{"compound": "NaPt4Si4", "space_group": "I422", "method": "r2SCAN", "volumetric mass density [g/cc]": 9.57, "energy relative to competing phases [meV per atom]": -58, "cohesive energy E_c [eV atom⁻¹]": 5.46, "DOS(E_F) [per eV per atom]": 0.13}
{"compound": "V2SrO5", "space_group": "Pmmn", "method": "r2SCAN+U", "volumetric mass density [g/cc]": 4.19, "energy relative to competing phases [meV per atom]": -1}